Computed values

With MACE-MPA-0 (machine-learned potential), we obtain for Sb at the Sn position (SbSn) (next to 4 Si) in Si2GeSn in P1, #1 (1-in-8 replacement) a ΔE_sub of -0.03 eV.

Calculations on Al at the Ga position (AlGa) (site 2 of 3) in Sr2Pt3AuGa4 in C222, #21 (1-in-12 replacement) with r2SCAN yield a density of electronic states g(E) within roughly 0.4 eV on either side of the Fermi level of 0.470 states/eV per atom.

With rMS-RPBEl, we obtain for YScAu2Ge2 in P3m1, #156 (remark: doubtful: it includes the strain energy of another functional's geometry) a ΔE_f of -0.90 eV per atom.

With HSE06, we obtain for Ti2V2W3 in R-3m a computed band gap of 0.00 eV.

With LAK, we obtain for vanadium at the W position in Al2WO6 in P42/mnm, #136 (1-in-4 replacement) (remark: doubtful) a net μ_spin per cell of 0.380 μB and a largest on-site spin moment of 0.089 μB.

With r2SCAN, we obtain for Hf2CrSi2 in P4/mbm, #127 a density of electronic states g(E) within roughly 0.2 eV on either side of the Fermi level of 0.443 states/eV per atom.

Calculations on the (110) surface of Rh4Pt5Zn in P4/mmm, #123 (3.9 Å thick layer) with HSE06 yield an electron work function of 5.46 eV.

With PBEsol, we obtain for the (11-20) surface of Mg2CdZnTe4 in R3m, #160 (11.2 Å thick layer) an electron affinity χ of 3.60 eV.